{"compound": "monolayer NbOF2 in the NbOI2 structure", "system": "coherent polarization switching at fixed lattice, s = path length over all atoms", "method": "r2SCAN+rVV10", "remark": "not checked against measurements", "metal polar displacement along the M–O chain axis at s = 0.77 Å on the switching path [Å]": -0.08, "metal polar displacement along the M–O chain axis at s = 0.86 Å on the switching path [Å]": -0.08, "metal polar displacement along the M–O chain axis at s = 0.94 Å on the switching path [Å]": -0.08}